Task: estimate the r2SCAN+rVV10 result for lanthanum- and gadolinium-doped Pca2_1 ZrO2 with the two dopants on 3.12% and 3.12% of the cation sites respectively and 1.56% of the O sites vacant for charge compensation (zero external stress, single Zr30LaGdO63 SQS cell, concerted ferroelectric switching by O migration across the cation layers via Pbcm) (remark: 4f levels left out).
Answer: V/N_cation at the transition state 33.65 Å3 and calculated electronic band gap (at the transition state) 3.80 eV